First-principles data

At the r²SCAN+rVV10 level, tetragonal P42/nmc HfO2 with In substituting 6.25% of the cation sites and charge-compensating vacancies on 1.56% of the O sites (0% biaxial strain relative to the polar phase's (001) plane, lowest-energy orientation for this phase, one Hf30In2O63 SQS cell) (remark: the tetragonal cell is distorted, and is tetragonal only on average) shows an effective coordination number of In of 6.0, a mean bond length of In of 2.183 Å, an effective coordination number of Hf of 6.6, a mean bond length of Hf of 2.132 Å, an effective coordination number of O of 3.4 and a mean bond length of O of 2.135 Å.

At the r²SCAN+rVV10 level, tetragonal (P42/nmc) ZrO2 with In on 6.25% of the cation sites and compensating vacancies on 1.56% of the O sites (clamped to the polar phase's (001) plane at -2% biaxial strain, in its own lowest orientation, one quasi-random Zr30In2O63 cell) shows an effective coordination number of In of 6.4, a mean bond length of In of 2.194 Å, an effective coordination number of Zr of 6.9, a mean bond length of Zr of 2.149 Å, an effective coordination number of O of 3.5 and a mean bond length of O of 2.151 Å.

According to r²SCAN+rVV10, antipolar orthorhombic (Pbca) Hf0.5Zr0.5O2 with In on 6.25% of the cation sites and Ta on 6.25% of the cation sites (stress-free, one quasi-random Hf14Zr14In2Ta2O64 cell) has an effective coordination number of In of 6.8, a mean bond length of In of 2.204 Å, an effective coordination number of Hf of 6.8, a mean bond length of Hf of 2.134 Å, an effective coordination number of Zr of 6.8 and a mean bond length of Zr of 2.146 Å.

At the r²SCAN+rVV10 level, In/Nb-codoped ZrO2 in the antipolar Pbca phase, 12.5 cation% In and 12.5 cation% Nb (fully relaxed, single Zr24In4Nb4O64 SQS) shows an effective coordination number of In of 6.8, a mean bond length of In of 2.205 Å, an effective coordination number of Zr of 6.8, a mean bond length of Zr of 2.147 Å, an effective coordination number of Nb of 6.6 and a mean bond length of Nb of 2.047 Å.

At the r²SCAN+rVV10 level, tetragonal P42/nmc Hf0.5Zr0.5O2 with In substituting 18.8% of the cation sites and charge-compensating vacancies on 4.69% of the O sites (fully relaxed, single Hf13Zr13In6O61 SQS) (remark: the tetragonal cell is distorted, and is tetragonal only on average; nearer to cubic than to tetragonal) shows an effective coordination number of In of 6.2, a mean bond length of In of 2.198 Å, an effective coordination number of Hf of 6.7, a mean bond length of Hf of 2.134 Å, an effective coordination number of Zr of 6.9 and a mean bond length of Zr of 2.156 Å.

According to r²SCAN+rVV10, (In, Nb) co-doped monoclinic HfO2 (P21/c) with 3.12% In and 3.12% Nb on the cation sites (fully relaxed, single Hf30InNbO64 SQS) has an effective coordination number of In of 6.6, a mean bond length of In of 2.189 Å, an effective coordination number of Hf of 6.7, a mean bond length of Hf of 2.125 Å, an effective coordination number of Nb of 6.5 and a mean bond length of Nb of 2.042 Å.

At the r²SCAN+rVV10 level, tetragonal (P42/nmc) HfO2 co-doped with 12.5 at.% In and 12.5 at.% Nb (cation basis) (fully relaxed, single Hf24In4Nb4O64 SQS) (remark: the tetragonal cell is distorted, and is tetragonal only on average) shows an effective coordination number of In of 5.8, a mean bond length of In of 2.163 Å, an effective coordination number of Hf of 6.4, a mean bond length of Hf of 2.126 Å, an effective coordination number of Nb of 5.1 and a mean bond length of Nb of 1.961 Å.

According to r²SCAN+rVV10, cubic rocksalt (B1) ZnO doped with indium on 4.17% of the cation sites, charge-balanced by vacancies on 2.08% of the cation sites (fully relaxed, single Zn45In2O48 SQS) has an effective coordination number of In of 6.0, a mean bond length of In of 2.160 Å, an effective coordination number of Zn of 6.0, a mean bond length of Zn of 2.128 Å, an effective coordination number of O of 5.8 and a mean bond length of O of 2.129 Å.

At the r²SCAN+rVV10 level, anatase TiO2 with 4 In for Ti and 2 O vacancies in 8 formula units (lowest arrangement found, stress-free, space group C2/m) (remark: not checked against measurements; the anatase cell is partly reconstructed) shows an effective coordination number of In of 5.9, a largest displacement of In from its ideal site of 1.00 Å and a largest displacement of O from its ideal site of 1.24 Å.

At the r²SCAN+rVV10 level, anatase TiO2:In,P (1 In and 1 P at Ti sites, 8-formula-unit cell) (lowest-energy configuration found, relaxed to zero stress, space group Cm) (remark: not checked against measurements) shows an effective coordination number of In of 5.5, a largest displacement of In from its ideal site of 0.16 Å, a mean bond length of P of 1.638 Å, a shortest bond of P of 1.585 Å, an effective coordination number of P of 4.7 and a largest displacement of P from its ideal site of 0.36 Å.